Pca2₁ ZrO2 with 12.5% Ce on the cation sites, in-plane lattice fixed to the polar phase's (001) plane at 0% biaxial strain, most stable orientation of this phase, one Zr28Ce4O64 special quasirandom structure by r2SCAN+rVV10 → mean Bader charge on Ce atoms 2.41 e, mean Bader charge on Zr atoms 2.69 e, mean Bader charge on O atoms -1.33 e